Simulation summary

VIr4Ni3 (I4/mmm, tetragonal) by BLYP (remark: doubtful: it includes the strain energy of another functional's geometry) -> formation energy per atom -0.1 eV atom⁻¹
ScNiTiSi2 (C2/m, monoclinic) by MS-B86bl (remark: doubtful: it includes the strain energy of another functional's geometry) -> formation energy per atom -0.8 eV atom⁻¹